First-principles data

With DFT (r2SCAN), we obtain for KCuScS3 (P21/m) a mean interband ε2 from 800 to 2500 nm of 2.9.

With r2SCAN+rVV10, we obtain for CdK₂Cs₂As₂ (R3̄m, #166) an electrons per atom (filled shells, As 4s) of 1.8, a band centre from the valence band top (filled shells, As 4s) of -9.23 eV, an electrons per atom (filled shells, As 4p) of 4.7 and a band centre from the valence band top (filled shells, As 4p) of -0.83 eV.

With DFT (r2SCAN), we obtain for Al₂K₂Sb₂O₇ (P3̄m1, #164) a bulk modulus of 52 GPa.

Calculations on VNbMgO₆ (P4₂nm, #102) with DFT (r2SCAN) yield a mean Bader basin volume (Mg) of 4.6 Å³, a mean Bader basin volume (Nb) of 8.9 Å³, a mean Bader basin volume (V) of 6.2 Å³ and a mean Bader basin volume (O) of 12.7 Å³.